Calculated properties

## amorphous InGaZnO_x (In/Ga/Zn molar ratio 1/3/6), Zn atom (bonded to 4 O; 3.09 Å from the defect) at an O vacancy (charge +2; the missing O was bonded to 2 Ga and 1 Zn; nearest metals Ga at 2.0 Å, Zn at 2.5 Å, Zn at 3.1 Å, Ga at 3.2 Å and Zn at 3.4 Å)
HSE06 on r2SCAN geometries results
remark: such values missed their lab check; a learned potential made the glass; includes a lasting rearrangement of the glass
quadrupole coupling C_Q of ⁶⁷Zn: -16.1 MHz

## TiSi2O6 glass, one Kr atom
r2SCAN+rVV10 results
remark: not checked against measurements; a learned potential made the glass
barrier to permeation (highest point of the easiest path through the glass, relative to the free gas, median over 5 cells): 1.97 eV
barrier to permeation with zero-point energy (highest point of the easiest path through the glass, relative to the free gas, median over 5 cells): 1.99 eV

## bare TiO2 anatase (101) surface, Cl atom (bonded to Mo, and to Ti of the surface; Cl-Mo 2.43 Å, Cl-surface Ti 2.65 Å) of intact adsorbed MoOCl4, adsorbed at an areal density of 0.86/nm²
r2SCAN ΔSCF on r2SCAN+rVV10 geometries results
remark: not checked against measurements; partly dissociated, with a bond stretched by over 18%; at best metastable, as a reacted form is lower
core-level Cl 2p3/2 binding-energy shift (relative to Cl bonded to Mo in gaseous MoOCl4): -1.69 eV
initial-state part of the Cl 2p3/2 shift (relative to Cl bonded to Mo in gaseous MoOCl4): -0.54 eV
final-state (screening) part of the Cl 2p3/2 shift (relative to Cl bonded to Mo in gaseous MoOCl4): -1.15 eV

## wurtzite AlN (No. 186), Hg substituting for Al (Hg_Al), charge 0, spin 1/2, about C3v symmetry, nucleus: N with 4 Al at 1.91 to 1.92 Å, 5.25 Å from the atom with the most spin
r2SCAN on HSE06 geometries results
quadrupole coupling eQVzz/h of ¹⁴N: 0.24 MHz
net spin on the atom (in its Voronoi cell): 0.031 electrons

## diamond-cubic Ge, Co interstitial (Co_i), charge state +1, 2 unpaired electrons, free-carrier scattering neglected, defect concentration 1 × 10²⁰ cm⁻³, T = 300 K, RTA
PBEsol (partly with r2SCAN force constants) + T-matrix and Boltzmann transport results
remark: the same calculation in r2SCAN missed its lab check on dopants that give free carriers; leaves out scattering by the defect's spin or reorientation; the host's gap nearly or wholly closes in this functional; sensitive to a small gap between the defect's levels
phonon frequency (below which 50% of the heat is carried): 0.94 THz
phonon mean free path (below which 50% of the heat is carried): 780 nm

## parallel bilayer of GaSe-type AlS on PtS2 midway between AbC AbbA and AbC BccB stacking, stacking listed bottom to top, anions in uppercase, layers strained to a common in-plane lattice constant
HSE06-D3(BJ) on r2SCAN+rVV10 geometries results
remark: not checked against measurements; sensitive to the layer spacing, which this method didn't relax
energy relative to AbC AbbA stacking: 26.04 meV per unit cell

## subsurface N interstitial at the Si-terminated TaSi2(10-12) surface, adsorbate density 9.8 N nm⁻² (10/cell), lowest-energy position of the weakest-bound atom for depths from 2.15 to 4.3 Å, remaining adsorbates on the surface
rev-vdW-DF2 results
remark: the layer reconstructs the surface, and other reconstructions may be lower
vibrational frequency of N in the fixed host (lowest of three modes): 226 cm⁻¹
vibrational frequency of N in the fixed host (middle of three modes): 593 cm⁻¹
vibrational frequency of N in the fixed host (highest of three modes): 724 cm⁻¹

## gas-phase protolytic ligand exchange between RhF6 and CH3CH(CH3)OH forming Rh(CH3CH(CH3)O)F5 and HF
transition-state theory with Eckart tunneling on ωB97M-V//ωB97X-D3(BJ) results
remark: this method missed its lab check on rates; in ωB97M-V at 300 °C it's limited by collisions, so only an upper bound; needs a change of spin, so may be far slower; overstated, as the saddle lies below the reactants
log10 of the rate constant in cm³ molecule⁻¹ s⁻¹ (100 °C, quartet path, high-pressure limit): -9.5
log10 of the rate constant in cm³ molecule⁻¹ s⁻¹ (200 °C, quartet path, high-pressure limit): -9.4
log10 of the rate constant in cm³ molecule⁻¹ s⁻¹ (300 °C, quartet path, high-pressure limit): -9.4
log10 of the rate constant in cm³ molecule⁻¹ s⁻¹ (400 °C, quartet path, high-pressure limit): -9.4

## regular Si-Si bond with added H and Cl near the interface of Si4O5N2 on Si(001), d_int = 1.0 Å (in Si, from interface #1)
HISS results
remark: one site in one model; shallow levels aren't counted; the defect moves or rebonds away from this site
stable charge across the gap of Si: 0.00 e

## TiSi2 (No. 70), Cl randomly substituted for Si, defect-to-lattice-site ratio 2.9:100, corresponding to 4% of the silicon positions
DFT (PBEsol) results
density: 4.18 g/cm³
volume change from the perfect crystal with as many sites (uncertain by 0.5 points or more): 0.6 %

## Ga vacancy near the a-HfO2/a-InGaZnO4 heterojunction, within non-crystalline InGaZnO4, 1.0 Å from interface no. 1
HSE06 hybrid DFT results
remark: one site in one model; a metastable level; includes a wider rearrangement of the stack; an unsure charge correction; a broken-symmetry spin state; this method missed its lab check
transition level above valence band of amorphous InGaZnO4 (+4/+3): 1.35 eV
transition level above valence band of amorphous InGaZnO4 (+2/+1): 1.54 eV

## bare Al(111) surface, ordered monolayer of the thiol C10H5F17S (R-SH → RS* + ½ H2, R = 1H,1H,2H,2H-perfluorodecyl), molecular coverage 3.63 nm⁻², 1 per periodic cell
rev-vdW-DF2 results
remark: not checked against measurements
work function of the uncoated surface: 4.27 eV

## otherwise clean (10-10)-oriented InN surface, reaction NH2* → NH* + H* (decomposition of an adsorbed fragment; the group's H moves to a surface N atom that is three or more bonds from its site, and its N atom bonds to a surface In atom that is two bonds from its site) at two bonded surface atoms (In-NH2 and N-H), 1.61 nm² surface cell
r2SCAN+rVV10 results
remark: not checked against measurements; the surface rearranged as it relaxed
reaction energy: 0.18 eV

## the gas-phase abstraction Al(CH3CH(CH3)O)(CH3)2 + F → Al(CH3CH(CH2)O)(CH3)2 + HF
CCSD(T)//ωB97X-D3(BJ) results
reaction enthalpy at 298 K: -136.3 kJ/mol

## amorphous SiO2 of ordinary density, built by bond switching, reaction Si-O + H2 → Si-H + H-O of one molecule with one Si-O bond, at one 1.62 Å bond picked as typical, with the attacked Si bonded to 4 O, and the leaving O to 2 Si at an angle of 127° to the bond
r2SCAN+rVV10 results
remark: this method missed its lab check on reaction energies; the glass is a bond-switching model
free energy of reaction (each gas at 1 bar, 25 °C): 2.25 eV
free energy of reaction (each gas at 1 bar, 400 °C): 2.70 eV
free energy of reaction (each gas at 1 bar, 900 °C): 3.31 eV

## (100) ScF3 at the fivefold site, reaction Sc(PEt3)2* + 3 F* → Sc vacancy + ScF3(PEt3)2(g) at a top Sc atom (originally bonded to 5 F), 1.62 nm² surface cell
rev-vdW-DF2//r2SCAN+rVV10 results
remark: not checked against measurements; a state may be metastable; includes a rearrangement of the surface; the vacancy's form may be peculiar to r2SCAN+rVV10
desorption energy of the etch product: 3.71 eV